Ca on the Al site (Ca_Al) in alpha-Al₂O₃ [R3̄c, no. 167] (net magnetization 1 μB (q = 0), 0 μB (q = -1)) was studied in DFT-r2SCAN (remark: from an extrapolated curve; such values missed their lab check), where its relaxation energy in charge state 0, from the equilibrium geometry of charge state -1 equals 0.53 eV and its Huang–Rhys factor in charge state 0, starting from the geometry of charge state -1 equals 7.2.
Interstitial N in wurtzite ZnO [P63mc] (net spin 2 μB at charge +1 and 1 μB at charge 0) was studied in DFT-HSE06 (remark: from an extrapolated curve; such values missed their lab check), where its relaxation energy in charge state 0, from the equilibrium geometry of charge state +1 equals 1.22 eV and its Huang–Rhys factor in charge state 0, starting from the geometry of charge state +1 equals 30.
Within HISS, H in an interstitial position adjacent to Ge on the Ga site (Hᵢ–Ge_Ga) in GaN (spin-polarized, total moment 1 μB at charge state +1 and 0 μB at charge state 0, not the lowest-energy structure but a metastable one at charge state 0) (remark: one charge is never the lowest (negative U); the pair isn't bound at some charges; such values missed their lab check) is found to have a relaxation energy in charge state +1, from the equilibrium geometry of charge state 0 of 0.93 eV, a Huang–Rhys factor in charge state +1, starting from the geometry of charge state 0 of 23, an effective phonon frequency ħΩ for charge state +1 in the +1/0 configuration coordinate diagram of 36 meV, a relaxation energy in charge state 0, from the equilibrium geometry of charge state +1 of 0.95 eV, a Huang–Rhys factor in charge state 0, starting from the geometry of charge state +1 of 23 and an effective phonon frequency ħΩ for charge state 0 in the +1/0 configuration coordinate diagram of 38 meV.
Within DD-r2SCAN, a Bi-vacancy complex (V_Si–Bi_Si) in Si (net magnetization 2 μB (q = +1), 1 μB (q = 0)) (remark: the spin is unsure; may be a broken-symmetry spin state; such values missed their lab check) is found to have a relaxation energy in charge state +1, from the equilibrium geometry of charge state 0 of 0.05 eV, a Huang–Rhys factor in charge state +1, starting from the geometry of charge state 0 of 3.5, an effective phonon frequency ħΩ for charge state +1 in the +1/0 configuration coordinate diagram of 16 meV, a relaxation energy in charge state 0, from the equilibrium geometry of charge state +1 of 0.08 eV, a Huang–Rhys factor in charge state 0, starting from the geometry of charge state +1 of 4.7 and an effective phonon frequency ħΩ for charge state 0 in the +1/0 configuration coordinate diagram of 16 meV.
Within DFT-r2SCAN, H in an interstitial position adjacent to the O vacancy (Hᵢ–V_O) in bixbyite In₂O₃ [Ia3̄, no. 206] (net magnetization 0 μB (q = +3), 1 μB (q = +2)) (remark: one charge is never the lowest (negative U); the pair isn't bound at some charges; from an extrapolated curve; such values missed their lab check) is found to have a relaxation energy in charge state +2, from the equilibrium geometry of charge state +3 of 0.31 eV and a Huang–Rhys factor in charge state +2, starting from the geometry of charge state +3 of 9.6.
The In vacancy adjacent to Li on the Zn site (V_In–Li_Zn) in monoclinic InGaZnO₄ [P2/m, no. 10] (with an ordered cation distribution, In sublattice site surrounded by 6 O at 2.19 Å on average, net spin moment 3 μB when the charge is +1 and 2 μB when it is 0) was studied in HISS (remark: the same atoms are lower as another defect; such values missed their lab check), where its relaxation energy in charge state +1, from the equilibrium geometry of charge state 0 equals 1.21 eV, its Huang–Rhys factor in charge state +1, starting from the geometry of charge state 0 equals 36, its effective phonon frequency ħΩ for charge state +1 in the +1/0 configuration coordinate diagram equals 30 meV, its relaxation energy in charge state 0, from the equilibrium geometry of charge state +1 equals 1.52 eV, its Huang–Rhys factor in charge state 0, starting from the geometry of charge state +1 equals 42 and its effective phonon frequency ħΩ for charge state 0 in the +1/0 configuration coordinate diagram equals 33 meV.
Within HISS, Nb on the Si site (Nb_Si) in low quartz (SiO₂) (net magnetization 2 μB (q = -1), 1 μB (q = -2)) (remark: from an extrapolated curve; such values missed their lab check) is found to have a relaxation energy in charge state -2, from the equilibrium geometry of charge state -1 of 3.46 eV.
Within DFT-HSE06, Sr on Hf's site in monoclinic HfO2 [P21/c] (net spin 1 μB at charge -1 and 0 μB at charge -2) (remark: one charge is never the lowest (negative U); from an extrapolated curve; such values missed their lab check) is found to have a relaxation energy in charge state -1, from the equilibrium geometry of charge state -2 of 1.27 eV and a Huang–Rhys factor in charge state -1, starting from the geometry of charge state -2 of 39.
Pt on the Si site (Pt_Si) in beta-Si₃N₄ [P6₃/m, no. 176] (net magnetization 0 μB (q = -2), 1 μB (q = -3)) was studied in HISS (remark: the spin is unsure; such values missed their lab check), where its relaxation energy in charge state -2, from the equilibrium geometry of charge state -3 equals 1.32 eV, its Huang–Rhys factor in charge state -2, starting from the geometry of charge state -3 equals 40, its effective phonon frequency ħΩ for charge state -2 in the -2/-3 configuration coordinate diagram equals 29 meV, its relaxation energy in charge state -3, from the equilibrium geometry of charge state -2 equals 1.12 eV, its Huang–Rhys factor in charge state -3, starting from the geometry of charge state -2 equals 26 and its effective phonon frequency ħΩ for charge state -3 in the -2/-3 configuration coordinate diagram equals 38 meV.
F on the C site (F_C) in 4H-SiC (at a cubic (k) C lattice site, total spin moment 0 μB in the +1 charge state and 1 μB in the 0 charge state) was studied in HISS (remark: such values missed their lab check), where its relaxation energy in charge state +1, from the equilibrium geometry of charge state 0 equals 0.89 eV, its Huang–Rhys factor in charge state +1, starting from the geometry of charge state 0 equals 16, its effective phonon frequency ħΩ for charge state +1 in the +1/0 configuration coordinate diagram equals 55 meV, its effective phonon frequency ħΩ for charge state 0 in the +1/0 configuration coordinate diagram equals 39 meV and its luminescence band width at 0 K for capture of a hole by the defect with charge 0 equals 0.46 eV.
Within DFT-HSE06, H in an interstitial position (Hᵢ) in monoclinic ZrO₂ (net magnetization 0 μB (q = +1), 1 μB (q = 0)) (remark: one charge is never the lowest (negative U); from an extrapolated curve; such values missed their lab check) is found to have a relaxation energy in charge state 0, from the equilibrium geometry of charge state +1 of 0.65 eV and a Huang–Rhys factor in charge state 0, starting from the geometry of charge state +1 of 13.
Sn on Zn's site in zinc-blende ZnS [F-43m] (net spin 1 μB at charge +1 and 0 μB at charge 0) was studied in DFT-r2SCAN (remark: such values missed their lab check), where its relaxation energy in charge state +1, from the equilibrium geometry of charge state 0 equals 0.51 eV, its Huang–Rhys factor in charge state +1, starting from the geometry of charge state 0 equals 17, its effective phonon frequency ħΩ for charge state +1 in the +1/0 configuration coordinate diagram equals 28 meV, its relaxation energy in charge state 0, from the equilibrium geometry of charge state +1 equals 0.55 eV, its Huang–Rhys factor in charge state 0, starting from the geometry of charge state +1 equals 19 and its effective phonon frequency ħΩ for charge state 0 in the +1/0 configuration coordinate diagram equals 27 meV.